| formula | symmetry | case | theory | remark | result |
|---|---|---|---|---|---|
| GaAlP2 | P-4m2 | - | MACE-MPA-0+D3(BJ) (machine-learned potential) | - | Hill shear modulus 42.24 GPa; E_VRH 110.0 GPa; stiffness matrix element C11 161.2 GPa; stiffness matrix element C12 43.06 GPa; stiffness matrix element C13 75.24 GPa; stiffness matrix element C33 127.7 GPa |
| Ta₂NbC₃ | P3̄m1 | under an applied pressure of 1.5 GPa | PBE | - | relative volume variation -0.469 % |
| BaSnHfZrO₆ | R3m | - | MACE-MPA-0 (machine-learned potential) | - | formation enthalpy -3.04 eV/atom |
| CoNiCu₂ | Cmmm | - | PBE | - | lattice parameter along the a axis 4.971 angstrom; unit cell dimension b 7.416 angstrom; unit cell dimension c 2.483 angstrom; calculated density 8.879 g/cm^3; average nearest-neighbor distance ⟨dNN⟩ 2.483 angstrom |
| CuFeSeTe | Pmm2 | +0.8% equibiaxial strain in (001) | rev-vdW-DF2 | - | volume per atom 21.7 Å^3/atom |
| anti-Ruddlesden-Popper Sr₄Sb₂O | I4/mmm | - | SevenNet-l3i5+D3(BJ) (machine-learned potential) | - | Hill shear modulus 20.00 GPa; E_VRH 51.93 GPa; stiffness matrix element C11 76.32 GPa; stiffness matrix element C12 30.09 GPa; stiffness matrix element C13 25.48 GPa; stiffness matrix element C33 71.97 GPa |
| AlBN₂ | Cm | -1% equibiaxial strain in (001) | r2SCAN+rVV10 | doubtful | mh* (harmonic average over directions) 0.925 m₀ |
| Mn₂RuNbO₆ | R3 | - | PBE | not the ground state | net spin moment 0.90 μ_B/atom |